Simulation summary

* a-InGaZnO4, O atom (bonded to 3 In and 1 Zn; 3.11 Å from the defect) at an O vacancy holding two H (charge +2; as one H on metal and a hydroxyl; the missing O was bonded to 2 In and 1 Zn; nearest metals In at 2.0 Å, In at 2.3 Å, Zn at 2.7 Å, Ga at 3.4 Å and Ga at 3.6 Å): LAK on r²SCAN geometries (remark: such values missed their lab check; a learned potential made the glass; the structure isn't a minimum in HSE06) C_Q (e²qQ/h) of ¹⁷O -1.36 MHz
* rearranged form of α-cristobalite SiO2(101) with NH2, recoil ejection of O from the surface, kick along the outward normal to the O atom, which has 2 O-Si bonds to the surface and lies 2.29 Å below the highest atom, 1.63 nm² cell at 0 K, one trajectory after a recoil of 12.33 eV: r²SCAN molecular dynamics vertical rise Δz of O at 56.78 fs 3.50 Å, vertical rise Δz of O at 70.28 fs 4.02 Å, vertical rise Δz of O at 83.78 fs 4.53 Å